DFT results

Ni3AuInBi (#156) by DFT-PBEsol -> formation energy 0.02 eV/atom
Sn5BiSe6 (#12) by DFT-HSE06 (remark: doubtful: it includes the strain energy of another functional's geometry) -> formation energy -0.33 eV/atom
Mg4Al3GaS10 (Cm) by rev-vdW-DF2 -> formation energy -1.34 eV/atom
YZrSe3 (P21/m) by DFT (LDA) (remark: doubtful: it includes the strain energy of another functional's geometry) -> formation energy -1.61 eV/atom